Calculated properties

MnCuCo4Sn2 (space group P4/mmm), +1.5% biaxial strain in the (001) plane
functional: PBEsol+DMFT
max. long-lived d moment (PM state): 3.383 Bohr magnetons
maximum instantaneous local moment of a d shell: 3.566 Bohr magnetons